Simulation summary

chalcopyrite copper thiogallate, -3% uniaxial strain along [110], other dimensions held | HSE06 hybrid DFT | calculated direct band gap: 2.279 eV | ΔE vs. the undeformed cell: 7.641 meV/atom | applied uniaxial stress (σ > 0 for tension): -4.377 GPa; vs measured: unstrained CuGaS2 (chalcopyrite, I-42d): band gap = 2.38 eV (298 K)
Au2Cu2TiS4 (space group I-42m) | v2-sregTM | calculated direct band gap: 1.044 eV